Simulation summary

formula  space group  functional  result
VMoO3  #148  r2SCAN+U  volume 11.0 Å³/atom
(CO2)(SO2F2)  #35  r2SCAN+rVV10  density 2.21 g/cm³; energy above competing phases 9 meV/atom; cohesive energy 4.55 eV/atom